When tetragonal V12MoRu3 (space group #123) is calculated with r2SCAN, the states at the Fermi level per eV per atom of its element (V 3d) is 0.63, the states at the Fermi level per eV per atom of its element (Mo 4d) is 0.35 and the states at the Fermi level per eV per atom of its element (Ru 4d) is 0.22.
We ran r2SCAN+rVV10 on triclinic C17H15NO5 (space group #2) and found that its electron mass (at 11° from b) is 9.4 m_e and its electron mass (at 14° from the normal to the bc plane) is 19 m_e.
We ran HSE06 on Ni4B2S6O25 (space group P-3) and found that its calculated band gap is 5.5 eV.
We ran r2SCAN on tetragonal Y2Pt4GaGe3 (space group #115) and found that its volume is 18 Å³ per atom.
We ran r2SCAN on Pd3PtSb2 (space group Cmc21) and found that its mean Bader charge (Pd) is -0.21 e, its mean Bader charge (Pt) is -0.65 e and its mean Bader charge (Sb) is 0.64 e.
When Rb2BaTlAs2 (space group Pmc21) is calculated with r2SCAN+rVV10, the electrons per atom (filled shells, Rb 4p) is 6.0, the band centre from the Fermi level (filled shells, Rb 4p) is -12.77 eV, the electrons per atom (filled shells, Ba 5p) is 6.0, the band centre from the Fermi level (filled shells, Ba 5p) is -13.70 eV, the electrons per atom (filled shells, Tl 6s) is 1.6 and the band centre from the Fermi level (filled shells, Tl 6s) is -6.29 eV.
We ran r2SCAN on monoclinic V2Mo2Al (space group #12) and found that its quadrupole coupling size (Mo) is 1.84 MHz, its highest NQR line (Mo) is 0.550 MHz, its field gradient Vzz (Al) is 1.53 ×10²¹ V/m², its field gradient's asymmetry (Al) is 0.35, its quadrupole coupling size (Al) is 5.43 MHz and its highest NQR line (Al) is 1.59 MHz.
When SmNi2As2 (space group P4/nmm) is calculated with r2SCAN, the plasma frequency is 3.95 eV, the rms Fermi velocity is 5.43 ×10⁵ m/s, the resistivity times mean free path is 18.0 ×10⁻¹⁶ Ω m², the lowest plasma frequency is 3.18 eV, the highest plasma frequency is 4.29 eV and the resistivity times mean free path along best axis is 14.9 ×10⁻¹⁶ Ω m².